GGA-PBEsol predicts that a neutral Ba vacancy (9-fold site) in Ba2CoO4 in Pnma (28-atom cell) (remark: not the ground state) has a net μ_spin per cell of 14 Bohr magnetons and a largest local magnetic moment (spin contribution) of 2.680 Bohr magnetons.